Computed values

r2SCAN meta-GGA run on LaAu6Al [P4/mmm] finished: Drude plasma frequency = 5.23 eV, v_F,rms = 7.83 ×10⁵ m/s, λ × ρ_0 = 15.3 ×10⁻¹⁶ Ω m², smallest intraband plasma frequency = 3.27 eV, maximum plasma frequency = 5.98 eV, best-axis ρλ = 12.3 ×10⁻¹⁶ Ω m²
r2SCAN+U shifted to the HSE06 gap run on Ba3Fe2Ge4O14 [C2, #5] finished: direct absorption edge (α = 1 μm⁻¹) = 3.96 eV, calculated energy difference ΔE (absorption onset minus band gap) = 0.25 eV, direct absorption edge (α = 10 μm⁻¹) = 4.75 eV, optical absorption coefficient for vertical transitions at a wavelength of 589 nm = 0.00 per μm, η_max of an ideal 0.5 μm thick solar cell (direct transitions only) = 0.1 %
r2SCAN meta-GGA run on CaSi2B2O8 [Pnma] finished: band gap pressure coefficient = 49.1 meV/GPa, calculated volume deformation potential of the band gap a_V = -5.34 eV, calculated direct-gap volume deformation potential a_V = -5.34 eV, bulk modulus = 109 GPa; vs expt.: bulk modulus 113.6 GPa (danburite, single crystal, 298 K, pressure derivative fixed at 4, single-crystal X-ray diffraction)
r2SCAN+U+rVV10 run on Cu2AuBr8 [C2/m, #12] finished: Cu–Br nearest-neighbor distance = 2.32 Å, Au–Br nearest-neighbor distance = 2.47 Å
r2SCAN meta-GGA run on La4Ir2Au5 [P2/m, #10] finished: La 5d PDOS at E_F (states/eV/La atom) = 0.64, La 4f PDOS at E_F (states/eV/La atom) = 0.063, Ir 5d PDOS at E_F (states/eV/Ir atom) = 0.44, Au 5d PDOS at E_F (states/eV/Au atom) = 0.053
r2SCAN meta-GGA run on hcp hafnium metal finished: average imaginary part of the interband relative permittivity (800–2500 nm) = 29
r2SCAN meta-GGA run on Al2GeS [I-42d, #122] finished: energy separation between the two highest valence bands = 0.00 eV
r2SCAN meta-GGA run on CaYCuAg [F-43m, #216] finished: Ca 3d PDOS at E_F (states/eV/Ca atom) = 0.55, Y 4d PDOS at E_F (states/eV/Y atom) = 1.21, Cu 3d PDOS at E_F (states/eV/Cu atom) = 0.11, Ag 4d PDOS at E_F (states/eV/Ag atom) = 0.062
r2SCAN meta-GGA run on Ba3Zn2Al4 [C2/m, #12] finished: elastic constant C46 = -4.0 GPa
r2SCAN+rVV10 shifted to the HSE06 gap run on C12H8Br2CoN4 [P-1] finished: direct absorption edge (α = 1 μm⁻¹) = 3.38 eV, calculated energy difference ΔE (absorption onset minus band gap) = 0.56 eV, direct absorption edge (α = 10 μm⁻¹) = 4.76 eV, optical absorption coefficient for vertical transitions at a wavelength of 589 nm = 0.00 per μm, η_max of an ideal 0.5 μm thick solar cell (direct transitions only) = 1.3 %
r2SCAN meta-GGA run on MnPd6Au3 [Pbam] finished: Mn-site V_zz = -2.50 ×10²¹ V/m², EFG asymmetry (Mn) = 0.63, Mn quadrupolar coupling constant C_Q (absolute value) = 20.0 MHz, highest Mn NQR frequency = 5.62 MHz
r2SCAN meta-GGA run on Sr2Ir3AgGa4 [P-4m2, #115] finished: reflectance (λ = 450 nm) = 57 %, reflectance (λ = 550 nm) = 57 %, reflectance (λ = 633 nm) = 59 %, reflectance (λ = 650 nm) = 60 %
r2SCAN meta-GGA run on SrMgCu2Si2 [P-3m1, #164] finished: mean Bader effective charge Q_B of Sr = 1.36 e, mean Bader effective charge Q_B of Mg = 1.63 e, mean Bader effective charge Q_B of Cu = -0.61 e, mean Bader effective charge Q_B of Si = -0.88 e
r2SCAN meta-GGA run on Cu6InGa [Pmm2, #25] finished: occupation n_3d per Cu atom = 9.7, occupied Cu 3d band centre relative to E_F = -3.30 eV, occupation n_5s per In atom = 1.3, occupied In 5s band centre relative to E_F = -6.58 eV, occupation n_5p per In atom = 2.8, occupied In 5p band centre relative to E_F = -3.79 eV
r2SCAN meta-GGA run on KNb13O33 [C2/m, #12] finished: formation energy from the elements = -2.88 eV atom⁻¹
r2SCAN meta-GGA run on Rb4Zn2SnGe [Amm2, #38] finished: average electron effective mass = 0.60 mₑ
r2SCAN+U run on FeAu2InO6 [C2/c, #15] finished: Au–O nearest-neighbor distance = 1.97 Å, Fe–O nearest-neighbor distance = 2.01 Å, In–O nearest-neighbor distance = 2.16 Å
r2SCAN+rVV10 run on CrAsS3 [Pnma, #62] finished: conduction-band density-of-states effective mass = 1.6 mₑ, effective conduction band density of states (300 K) = 5.3e+19 cm⁻³, energy distance to the next-lowest conduction band with the same spin orientation = 0.00 eV, valence-band hole effective mass = 1.6 mₑ, density-of-states mass m_d* for holes = 2.2 mₑ, valence band effective density of states N_v at room temperature = 8e+19 cm⁻³
r2SCAN+rVV10 run on Rb2Sc2HfS6 [C2/m, #12] finished: b-axis electron effective mass = 0.55 mₑ, electron effective mass along a direction 3° from [100] = 0.68 mₑ, electron mass 3° off the ab-plane normal = 1.7 mₑ
r2SCAN shifted to the HSE06 gap run on sodium tetrathioarsenate [I-43m, #217] finished: RI (long-wavelength limit) = 2.11, optical permittivity ε_opt = 4.47, index of refraction n for 589 nm light = 2.20, direct absorption edge (α = 1 μm⁻¹) = 3.63 eV, calculated energy difference ΔE (absorption onset minus band gap) = 0.94 eV, direct absorption edge (α = 10 μm⁻¹) = 4.10 eV
r2SCAN+rVV10 run on Rb3PrNd2S6 [C2/m, #12] finished: average electron effective mass = 0.56 mₑ
r2SCAN+rVV10 run on Ag2SiTe3 [P2_1/c, #14] finished: occupation n_4d per Ag atom = 9.9, centroid of the occupied Ag 4d PDOS (E_VBM = 0) = -4.11 eV, occupation n_3p per Si atom = 2.5, occupation n_5s per Te atom = 1.8, centroid of the occupied Te 5s PDOS (E_VBM = 0) = -11.22 eV, occupation n_5p per Te atom = 4.4
r2SCAN+rVV10 run on K2UO2I4 [C2/m] finished: conduction-band density-of-states effective mass = 28 mₑ, effective conduction band density of states (300 K) = 3.7e+21 cm⁻³, energy difference between the first and second conduction bands = 0.00 eV, valence-band hole effective mass = 1.4 mₑ, density-of-states mass m_d* for holes = 2.9 mₑ, valence band effective density of states N_v at room temperature = 1.2e+20 cm⁻³
r2SCAN+rVV10 run on C13H14Co [Pc, #7] finished: mean atomic volume = 8.1 A^3/atom